We ran an optimally tuned hybrid (PBE-based, with a spin-orbit correction) on KOsO<sub>4</sub>Cl (F-43m) and found that its computed E<sub>g</sub>^dir − E<sub>g</sub> (optimally tuned hybrid) is 0.01 eV.
We ran an optimally tuned hybrid (PBE-based, with a spin-orbit correction) on RbBeSbF<sub>6</sub> (P2<sub>1</sub>) and found that its computed E<sub>g</sub>^dir − E<sub>g</sub> (optimally tuned hybrid) is 0.27 eV.
When Ca2SiS4 (Pnma) is calculated with an optimally tuned hybrid (PBE-based), the computed E<sub>g</sub>^dir − E<sub>g</sub> (optimally tuned hybrid) is 0.00 eV, the tuned short-range Fock exchange fraction α is 37.2 % and the Wannier spread Ω of the orbital used for tuning is 1.95 Å².
We ran an optimally tuned hybrid (PBE-based, with a spin-orbit correction) on KAgF<sub>2</sub> (I4<sub>1</sub>/amd) and found that its computed E<sub>g</sub>^dir − E<sub>g</sub> (optimally tuned hybrid) is 0.46 eV.
When Na<sub>2</sub>TiO<sub>3</sub> (Cmc2<sub>1</sub>) is calculated with an optimally tuned hybrid (PBE-based), the computed E<sub>g</sub>^dir − E<sub>g</sub> (optimally tuned hybrid) is 0.23 eV, the tuned short-range Fock exchange fraction α is 27.4 % and the Wannier spread Ω of the orbital used for tuning is 1.02 Å².
We ran an optimally tuned hybrid (PBE-based, with a spin-orbit correction) on hexagonal LiCdBO<sub>3</sub> and found that its computed E<sub>g</sub>^dir − E<sub>g</sub> (optimally tuned hybrid) is 0.30 eV.
When Tl2ZnCl4 (I-42m) is calculated with an optimally tuned hybrid (PBE-based, with a spin-orbit correction), the computed E<sub>g</sub>^dir − E<sub>g</sub> (optimally tuned hybrid) is 0.01 eV.
When NaSiBO4 (I-4) is calculated with an optimally tuned hybrid (PBE-based), the computed E<sub>g</sub>^dir − E<sub>g</sub> (optimally tuned hybrid) is 0.05 eV, the tuned short-range Fock exchange fraction α is 37.3 % and the Wannier spread Ω of the orbital used for tuning is 1.44 Å².
When CaBe(CO<sub>3</sub>)<sub>2</sub> (I-42d) is calculated with an optimally tuned hybrid (PBE-based), the computed E<sub>g</sub>^dir − E<sub>g</sub> (optimally tuned hybrid) is 0.10 eV, the tuned short-range Fock exchange fraction α is 43.7 % and the Wannier spread Ω of the orbital used for tuning is 3.42 Å².
We ran an optimally tuned hybrid (PBE-based, with a spin-orbit correction) on NaHSe (Cc) and found that its computed E<sub>g</sub>^dir − E<sub>g</sub> (optimally tuned hybrid) is 0.00 eV.
We ran an optimally tuned hybrid (PBE-based, with a spin-orbit correction) on CdS<sub>2</sub>O<sub>7</sub> (P2<sub>1</sub>/c) and found that its computed E<sub>g</sub>^dir − E<sub>g</sub> (optimally tuned hybrid) is 0.02 eV.
When Li<sub>2</sub>B<sub>4</sub>O<sub>7</sub> (I4<sub>1</sub>cd) is calculated with an optimally tuned hybrid (PBE-based), the computed E<sub>g</sub>^dir − E<sub>g</sub> (optimally tuned hybrid) is 0.07 eV, the tuned short-range Fock exchange fraction α is 37.4 % and the Wannier spread Ω of the orbital used for tuning is 0.80 Å².
When antifluorite Rb<sub>2</sub>O is calculated with an optimally tuned hybrid (PBE-based, with a spin-orbit correction), the computed E<sub>g</sub>^dir − E<sub>g</sub> (optimally tuned hybrid) is 0.67 eV.
When LiBiSe<sub>2</sub> (P-3m1) is calculated with an optimally tuned hybrid (PBE-based, with a spin-orbit correction), the computed E<sub>g</sub>^dir − E<sub>g</sub> (optimally tuned hybrid) is 0.02 eV.
When rhombohedral BiI<sub>3</sub> is calculated with an optimally tuned hybrid (PBE-based, with a spin-orbit correction), the computed E<sub>g</sub>^dir − E<sub>g</sub> (optimally tuned hybrid) is 0.10 eV.
When defect chalcopyrite CdAl<sub>2</sub>Se<sub>4</sub> (I-4) is calculated with an optimally tuned hybrid (PBE-based, with a spin-orbit correction), the computed E<sub>g</sub>^dir − E<sub>g</sub> (optimally tuned hybrid) is 0.00 eV.
We ran an optimally tuned hybrid (PBE-based, with a spin-orbit correction) on MgBeTe<sub>2</sub> (I-42d) and found that its computed E<sub>g</sub>^dir − E<sub>g</sub> (optimally tuned hybrid) is 0.00 eV.
We ran an optimally tuned hybrid (PBE-based, with a spin-orbit correction) on Nb4O5I10 (C2) and found that its computed E<sub>g</sub>^dir − E<sub>g</sub> (optimally tuned hybrid) is 0.01 eV.
When rock-salt TlI is calculated with an optimally tuned hybrid (PBE-based, with a spin-orbit correction), the computed E<sub>g</sub>^dir − E<sub>g</sub> (optimally tuned hybrid) is 0.00 eV.
When Na2SiO3 (Cmc21) is calculated with an optimally tuned hybrid (PBE-based), the computed E<sub>g</sub>^dir − E<sub>g</sub> (optimally tuned hybrid) is 0.31 eV, the tuned short-range Fock exchange fraction α is 38.0 % and the Wannier spread Ω of the orbital used for tuning is 1.07 Å².
We ran an optimally tuned hybrid (PBE-based, with a spin-orbit correction) on Li2Ba2TeO6 (R-3m) and found that its computed E<sub>g</sub>^dir − E<sub>g</sub> (optimally tuned hybrid) is 0.00 eV.
When Mg<sub>2</sub>SeS (R-3m) is calculated with an optimally tuned hybrid (PBE-based, with a spin-orbit correction), the computed E<sub>g</sub>^dir − E<sub>g</sub> (optimally tuned hybrid) is 0.97 eV.
We ran an optimally tuned hybrid (PBE-based, with a spin-orbit correction) on YPaO<sub>4</sub> (R-3m) and found that its computed E<sub>g</sub>^dir − E<sub>g</sub> (optimally tuned hybrid) is 0.00 eV.
We ran an optimally tuned hybrid (PBE-based, with a spin-orbit correction) on RbNaO (P4/nmm) and found that its computed E<sub>g</sub>^dir − E<sub>g</sub> (optimally tuned hybrid) is 0.11 eV.